Within r2SCAN+rVV10, a neutral missing Te atom (VTe) in Zr2Te3 (R-3) (Te-rich) is found to have an E_f (unrelaxed) of 4.10 eV and a Δμ_tot of 0.0 μ_B.